Task: estimate the rev-vdW-DF2 result for ZnO(10-10)-supported Ag_3 (clean surface, wurtzite phase) (no reaction with the surface) (remark: the same calculation in r2SCAN+rVV10 missed its lab check).
Answer: energy of the heaped or upright form less the flat-lying form 0.24 eV